Task: estimate the BEEF-vdW result for the ScTe2(001) surface (Immm) (thickness t = 13.5 Å).
Answer: work function 5.28 eV

Task: estimate the WC result for a sheet of NbSe5 (remark: doubtful).
Answer: work function 4.29 eV